Computed values

V3Te2 [I4/mmm, No. 139], P substitutional on Te, substitution level 1/10 by OFR2 (remark: doubtful: it includes the strain energy of another functional's geometry) → substitutional energy -0.45 eV
In5Al3As2Sb6 [Pm, No. 6], Se substitutional on As (next to 3 Al and 1 In), substitution level 1/4 by SG4 (remark: doubtful) → substitutional energy -0.07 eV
Mg2B [C2/m, No. 12], P substitutional on B, substitution level 1/18 by r2SCAN-L (remark: doubtful: it includes the strain energy of another functional's geometry) → substitutional energy 0.26 eV
BaAs2 [Pc, No. 7], P substitutional on As (site 4 of 6), substitution level 1/24 by r2SCAN+rVV10 → substitutional energy 0.05 eV
Mg3Y3Ir2Zn [P31m, No. 157], La substitutional on Y, substitution level 1/9 by DFT-PBEsol → substitutional energy 0.15 eV
D022 TaPd3, Mn substitutional on Pd (site 1 of 2), substitution level 1/27 by PET-OMat-S (machine-learned potential) → substitutional energy 0.93 eV
ScAgSe2 [R3m, No. 160], Te substitutional on Se (6-fold site), substitution level 1/14 by BEEF-vdW (remark: doubtful: it includes the strain energy of another functional's geometry) → substitutional energy 0.63 eV
titanium(II) oxide [P-62m, No. 189], Pb substitutional on Ti (3-fold site), substitution level 1/18 by r2SCAN+SOC (remark: doubtful: it includes the strain energy of another functional's geometry) → substitutional energy 5.15 eV
Cu2CdSiS2Se2 [C2, No. 5], Hg substitutional on Cd, substitution level 1/4 by SG4 (remark: doubtful: it includes the strain energy of another functional's geometry) → substitutional energy 0.75 eV
BaPtBi [P-6m2, No. 187], K substitutional on Ba, substitution level 1/8 by PET-MAD-S 1.6 (machine-learned potential) → substitutional energy 1.82 eV
hexagonal LiO [P63/mmc], Na substituting for Li (site 1 of 2), 1 in 36 by optB88-vdW (remark: doubtful: it includes the strain energy of another functional's geometry) → substitutional energy 0.81 eV
hcp metallic silver [P63/mmc, No. 194], substitutional Cu dopant, substitution level 1/36 by AM05 (remark: doubtful: it includes the strain energy of another functional's geometry) → substitutional energy 0.37 eV
Hf3TiS8 [R-3m, No. 166], Nb substitutional on Hf, substitution level 1/12 by SevenNet-l3i5 (machine-learned potential) (remark: doubtful: it includes the strain energy of another functional's geometry) → substitutional energy 2.01 eV
cubic trizinc dinitride, In substitutional on Zn, substitution level 1/24 by PET-OMat-S (machine-learned potential) → substitutional energy 0.84 eV
orthorhombic calcium titanium trioxide [Pnma, No. 62], Bi substitutional on Ti, substitution level 1/8 by DFT (LDA) (remark: doubtful: it includes the strain energy of another functional's geometry) → substitutional energy 8.31 eV
MgNi4Ga3 [R-3m], Al substituting for Ga (8-fold site), 1 in 12 by DFT-PBEsol → substitutional energy -0.46 eV
La3SnO [R-3m], N substituting for O, 1 in 7 by DFT-PBEsol → substitutional energy 2.55 eV
Rb2FeSe2O6 [R-3m], Ag substituting for Fe, 1 in 4 by DFT-r2SCAN → substitutional energy 0.74 eV
2H delafossite copper(I) gallium oxide, Sn substitutional on Ga, substitution level 1/8 by DFT (LDA) (remark: doubtful: it includes the strain energy of another functional's geometry) → substitutional energy 2.79 eV
BaCu2InS4 [I-42m, No. 121], Ga substitutional on In, substitution level 1/4 by PET-OMAD-S (machine-learned potential) → substitutional energy -0.42 eV
Cs2PbZn2S4 [C2/m, No. 12], Sb substitutional on S (3-fold site), substitution level 1/12 by WC (remark: doubtful: it includes the strain energy of another functional's geometry) → substitutional energy 2.91 eV
Fr2Na3I5 [C2/m, No. 12], Mg substitutional on Na (6-fold site), substitution level 1/9 by DFT-r2SCAN → substitutional energy 2.47 eV
Hf2Zr2CN [Cmmm, No. 65], Se substitutional on N, substitution level 1/4 by r2SCAN+D3(BJ) → substitutional energy 3.05 eV
CaAl4 [I4/mmm, No. 139], Sc substitutional on Ca, substitution level 1/9 by AM05 (remark: doubtful: it includes the strain energy of another functional's geometry) → substitutional energy 0.73 eV
perovskite YGaO3 [Pnma, No. 62], Ge substitutional on Ga, substitution level 1/8 by r2SCAN+rVV10 → substitutional energy 3.28 eV
CsAgCl3 [I4/mmm, No. 139], K substitutional on Cs, substitution level 1/6 by DFT-PBEsol → substitutional energy 0.36 eV
W [Pm-3n], In substituting for W (12-fold site), 1 in 32 by r2SCAN+SOC (remark: doubtful: it includes the strain energy of another functional's geometry) → substitutional energy 1.82 eV
Rh2NiGa3 [P4/mmm, No. 123], Zn substitutional on Ga (14-fold site), substitution level 1/12 by DFT-HSE06 (remark: doubtful: it includes the strain energy of another functional's geometry) → substitutional energy 0.11 eV
Hf2PdSi2 [Immm, No. 71], As substitutional on Si, substitution level 1/16 by DFT-r2SCAN → substitutional energy 0.16 eV
Nb5Te4 [I4/m, No. 87], I substitutional on Te, substitution level 1/12 by optB86b-vdW (remark: doubtful: it includes the strain energy of another functional's geometry) → substitutional energy 1.06 eV
SrCu2O4 [I41/a], S substituting for O, 1 in 16 by SCAN+rVV10 (remark: doubtful: it includes the strain energy of another functional's geometry) → substitutional energy 2.33 eV
zincblende beryllium monosulfide [F-43m, No. 216], Ir substitutional on Be, substitution level 1/27 by DFT-PBEsol → substitutional energy 4.72 eV